According to r²SCAN shifted to the HSE06 gap, SrRuTeO6 (P312, no. 149) has a RI (long-wavelength limit) of 2.14, an ion-clamped dielectric constant of 4.58, an optical constant n at 589 nm of 2.50, a double refraction at long wavelengths of 0.342, a refractive-index anisotropy at 589 nm of 0.842 and a direct absorption onset at α = 1 μm⁻¹ of 2.00 eV.

At the r2SCAN level, K2Ni2USe4 (P-1, no. 2) shows a K 3p orbital occupancy per atom of 6.0, a barycentre of the filled part of the K 3p band referenced to the Fermi energy of -14.84 eV, a Ni 3d orbital occupancy per atom of 8.8, a barycentre of the filled part of the Ni 3d band referenced to the Fermi energy of -1.87 eV, a U 6d orbital occupancy per atom of 2.5 and a U 5f orbital occupancy per atom of 3.0.

According to r2SCAN, Y11Ni4Al9 (Cmmm, no. 65) has a ρλ product along the least favorable axis of 68.9 ×10⁻¹⁶ Ω m².

According to r2SCAN, the 121Sb Mössbauer resonance in Rh3Sb (P63/mmc, no. 194) has an antimony isomer shift referenced to InSb of 2.50 mm/s, a Sb Mössbauer quadrupole coupling constant e²qQ of 1.99 mm/s, an electric field gradient (EFG) V_zz at antimony nuclei of -4.55 ×10²¹ V/m² and an EFG asymmetry (Sb) of 0.00.

At the r2SCAN level, NiPtZn (C2/m, no. 12) shows a local magnetic moment on Pt of 0.11 Bohr magnetons.

According to r2SCAN, Mg5ZnSn (P4/mmm, no. 123) has an absorption cross section per unit volume of a small sphere in water from 400 to 700 nm of 7.7 μm²/μm³ and an absorption cross section per unit volume of a small sphere in water from 700 to 1350 nm of 3.6 μm²/μm³.

According to r2SCAN, the 99Ru Mössbauer resonance in Ca2Ru2Ga3 (C2/m, no. 12) has a Ru Mössbauer isomer shift with respect to ruthenium metal of -0.30 mm/s, a Ru Mössbauer quadrupole coupling constant e²qQ of -0.81 mm/s, an electric field gradient (EFG) V_zz at ruthenium nuclei of -10.4 ×10²¹ V/m² and an EFG asymmetry (Ru) of 0.42.

At the r²SCAN+rVV10 level, YInSe3 (R3m, no. 160) shows a heat of formation of -1.41 eV/atom.